When sodium impurity atoms dissolved in hexagonal NbN in No. 187 (chemical-potential range limited by precipitation of the pure elements or by vacancies forming spontaneously, without other compounds as competing phases) is calculated with RPBE on r2SCAN geometries (remark: the same calculation in r2SCAN missed its lab check; a structure wasn't relaxed in its final electronic state; this route is in doubt), the equilibrium activation energy for diffusion by the Nb vacancy mechanism, relative to its most stable site (Nb-rich limit) is 5.04 eV and the equilibrium activation energy for diffusion by the Nb vacancy mechanism, relative to its most stable site (N-rich limit) is 3.13 eV.
When scandium impurity atoms dissolved in trigonal Nb2N in No. 162 (chemical-potential range limited by precipitation of the pure elements or by vacancies forming spontaneously, without other compounds as competing phases) is calculated with PBEsol on r2SCAN geometries (remark: the same calculation in r2SCAN missed its lab check), the equilibrium activation energy for diffusion by the Nb vacancy mechanism, relative to its most stable site (Nb-rich limit) is 6.44 eV and the equilibrium activation energy for diffusion by the Nb vacancy mechanism, relative to its most stable site (N-rich limit) is 4.83 eV.